Crystal, System, Method, Remark, d(O–Hf) [Å], Bond length between surface O and adsorbate Hf [Å], d(H···A) of the H-bond accepted from O [Å]
hydroxylated m-HfO2(-111) with terminal and bridging OH coverages of 2.3 and 2.3 nm⁻², "surface O atom (bonded to Hf, and to Hf of the adsorbate; accepting an H bond from O; level with the adsorbate-free surface's top heavy atom) beside the adsorbed product of the step O-Hf(C5H5)(NMe2)2* + H2O → O-Hf(C5H5)(NMe2)(OH)* + HNMe2 (earlier: HfCp(NMe2)3 binds at O-H and loses NMe2 as HNMe2), surface coverage 0.76 nm⁻²", r2SCAN+rVV10, the product may have lower forms, 2.03, 1.93, 1.81